r2SCAN run on am-InGaZnO₄, Zn atom (bonded to 4 O; 2.85 Å from the defect) at an O vacancy (charge +2; the missing O was bonded to 1 Ga and 2 Zn; nearest metals Zn at 2.6 Å, Zn at 2.8 Å, Zn at 2.9 Å, Ga at 2.9 Å and Ga at 3.5 Å) (remark: such values missed their lab check; a learned potential made the glass) finished: ⁶⁷Zn quadrupolar coupling constant C_Q = -23.0 MHz, quadrupole asymmetry parameter η = 0.32
PBEsol on HSE06 geometries run on quartz (O₂Si) (P3₂21, no. 154), Fᵢ–N_O, charge -1, spin 1/2, about C1 symmetry, nucleus: Si with 3 O at 1.66 to 1.72 Å, 1 F at 1.72 Å and 1 N at 1.73 Å, 1.73 Å from the atom with the most spin finished: site spin magnetisation (Voronoi-cell integration) = -0.008 electrons